Calculations on copper tin telluride (Cu2SnTe3) (Imm2) (6 GPa) with DFT-LDA yield a density of states within about 0.2 eV of the Fermi energy of 0.105 states/eV per atom.
Calculations on Cu2ZnSnSe3Te (Cm) ((001) plane strained biaxially by +2.4%) with WC yield a density of states within about 0.2 eV of the Fermi energy of 0.091 states/eV per atom.